With r2SCAN+rVV10, we obtain for AlF3 on the (101) face of low-cristobalite SiO2 bearing 4.9 single silanol groups per nm² (molecularly adsorbed at 0.61 per nm²) a min. d(Al–O), adsorbate Al to surface O of 1.88 angstrom, a closest H···F hydrogen-bonding contact, surface O-H as donor of 1.75 angstrom and a largest Al-F bond length change upon adsorption of 0.044 angstrom.
With scalar-relativistic r2SCAN, we obtain for a two-atom system of uncharged Ga and Xe in free space (unrestricted formalism, lowest electronic state obtained) an expectation value of the total spin-squared operator S² at r = 0.3 Å of 0.75, an expectation value of the total spin-squared operator S² at r = 0.35 Å of 0.75, an expectation value of the total spin-squared operator S² at r = 0.4 Å of 0.75, an expectation value of the total spin-squared operator S² at r = 0.45 Å of 8.75, an expectation value of the total spin-squared operator S² at r = 0.5 Å of 3.75 and an expectation value of the total spin-squared operator S² at r = 0.6 Å of 3.75.
Calculations on a peroxide center from intrinsic hole trapping in amorphous InGaZnO4 (q = +2) (within a few Å of an O site at E_V, initially d(O–Ga) = 1.79 Å and d(O–Zn) = 1.90, 2.05 Å) with HSE06 hybrid DFT (remark: a learned potential made the glass; not checked against measurements, and a related check on crystals missed; a single hole may be bound too weakly; one site in one model) yield an effective two-electron correlation energy (U_eff) of -0.25 eV.
With TASK on r2SCAN+rVV10 geometries, we obtain for 2H-MoS2 (P63/mmc) with V on 2% of the Mo sites (3.7×10²⁰ cm⁻³) (bulk layered crystal, periodic array of neutral dopants, at the undoped r2SCAN+rVV10 lattice, no spin-orbit coupling) (remark: the same calculation in HSE06 missed its lab check) an optical mass for E ∥ c in the rigid-band model of the undoped crystal at matched hole density of 0.874 m₀ and an optical mass m*_opt normal to c (undoped host, rigid bands, same hole concentration) of 0.703 m₀.
With r2SCAN+rVV10, we obtain for Hf0.5Zr0.5O2 in the monoclinic P21/c phase with cation-site fractions of 6.25% Y and 6.25% Ga and a compensating O-site vacancy fraction of 3.12% (cell and ions relaxed to zero stress, single Hf14Zr14Y2Ga2O62 SQS cell) an effective coordination number of yttrium of 6.7, a mean Y bond length of 2.270 angstrom, an effective coordination number of hafnium of 6.5, a mean Hf bond length of 2.115 angstrom, an effective coordination number of zirconium of 6.6 and a mean Zr bond length of 2.138 angstrom.
With scalar-relativistic CCSD(T), we obtain for a two-atom system of uncharged Li and As in free space (lowest electronic state found, relative to the separated-atom limit) (remark: not checked against measurements) an interatomic potential at 0.8 Å of 49.77 eV, an interatomic potential at 0.9 Å of 31.92 eV, an interatomic potential at 1 Å of 21.29 eV, an interatomic potential at 1.1 Å of 14.64 eV, an interatomic potential at 1.2 Å of 10.25 eV and an interatomic potential at 1.3 Å of 7.234 eV.
Calculations on an In atom (bonded to 6 O; 2.76 Å from the defect) at interstitial H (charge -1; as a hydroxyl; nearest metals In at 2.6 Å, In at 2.8 Å, In at 2.8 Å, In at 2.9 Å and Ga at 3.0 Å) in amorphous In-Ga oxide (In:Ga = 3:1) with LAK on r2SCAN geometries (remark: such values missed their lab check, which had only other elements; a learned potential made the glass; the structure isn't a minimum in HSE06; it may ionize in a larger cell; metals trap two of the electrons, and in HSE06 such forms are almost never as stable as charge +1; includes a lasting rearrangement of the glass) yield a C_Q (e²qQ/h) of ¹¹⁵In of -153 MHz.
Calculations on the reaction Al-N + H2 → Al-H + H-N of one molecule with one Al-N bond in a-AlN (min. found across such bonds) with r2SCAN on r2SCAN+rVV10 geometries (remark: barely checked against measurements; a learned potential made the glass; probably about 0.2 eV too low, to judge by coupled cluster on molecules; the search is unsure in glasses with a metal; the molecule may have easier ways to react) yield a transition-state energy relative to the gas-phase molecule and pristine glass of 0.85 eV.
Calculations on Rh(110) with one Rh atom 1.2 Å below the surface replaced by Ag with rev-vdW-DF2 (remark: this method missed its lab check on pure metals) yield an energy to replace one rhodium atom with silver using the elemental solids as reservoirs of 0.82 eV and an energy change on moving the impurity to this site from an equivalent site 5.2 Å below the surface of -0.27 eV.
With r2SCAN+rVV10, we obtain for the reaction Ru(tmm)(CO)3 → Ru(tmm)(CO)2* + CO (Ru(tmm)(CO)3 = tricarbonyl(trimethylenemethane)ruthenium) at a full inhibitor layer of butanal (bound by butanal + H* → C4H9O*; 3.0 per nm²), less one molecule per cell, on hydroxylated (-111) surface of monoclinic ZrO2, with 4.5 bridging OH groups per nm² (simulation cell cross-section 1.33 nm²) a d_TS(Ru–O), reacting atoms of 2.74 angstrom and a d_TS(Ru–C), reacting atoms of 2.73 angstrom.
Calculations on the gas-phase reaction Ti(NiPr2)(OMe)3 → Ti(NHiPr)(OMe)3 + propene with PBE0-D3(BJ) (remark: not checked against measurements) yield an enthalpy of reaction at 298 K of 81.4 kJ/mol and a reaction entropy at 298 K and 1 bar of 186 J/(mol K).
Calculations on Al_5/ML-WSe2 (ML = monolayer) (lowest in energy among the flat-lying isomers) with r2SCAN+rVV10 yield a minimum Al-Al interatomic distance in the cluster of 2.58 angstrom, a min. distance to a surface selenium atom of 2.56 angstrom, a sum of the Bader charges of the cluster atoms of 0.96 e, a μ_spin(cluster), Hirshfeld of 0.5 μ_B and an adhesion energy relative to the free cluster frozen in its supported geometry (positive = bound) of 1.33 eV.
With r2SCAN meta-GGA, we obtain for the Si adatom on Ir/Si-terminated MnP-type IrSi(010) (ideal cut) (remark: not checked against measurements; the perfect crystal would probably distort at 0 K; this ideal face wouldn't be stable in equilibrium; the crystal distorts easily, so it may depend on the cell; may not be converged with the cell's size) an effective formation energy for the stoichiometric composition of the bulk at 300 °C, relative to that bulk of 0.86 eV.
With RPBE-D3//r2SCAN+rVV10, we obtain for Co(CO)3(NO)/Si(100)-p(2×2), clean surface with buckled dimers (molecularly adsorbed at 0.85 per nm²) (remark: the same calculation in r2SCAN+rVV10 missed its lab check) an adsorption energy, defined as E(adsorbate/surface) − E(surface) − E(free adsorbate) of -1.66 eV.
With ωB97M-V/C-PCM//B3LYP-D4, we obtain for the Ge wet-etch step modeled by Ge-Ge cleavage of the Ge(GeH3)F2-GeH3 cluster with F⁻(aq) (3 additional explicit water molecules, 1 M etchant, associative mechanism) (remark: this method missed its lab check; no saddle was found, so a constrained structure stands in for it) a ΔG‡(TS1) vs. separated reactants (Ge–F formation, 25 °C) of 36.7 kJ/mol.
Calculations on *AlHBr → *AlH + *Br on the Al/Sc-terminated Al3Sc(111) facet with harmonic transition-state theory on rev-vdW-DF2 (remark: this method missed its lab check on barriers) yield a base-10 logarithm of the forward reaction rate constant in s⁻¹ at 200 °C of 10.4, a base-10 logarithm of the forward reaction rate constant in s⁻¹ at 300 °C of 10.8, a base-10 logarithm of the forward reaction rate constant in s⁻¹ at 400 °C of 11.1 and a log10 of the reverse rate coefficient in s⁻¹ per surface site at 300 °C, for unit coverages of the reacting species of 10.2.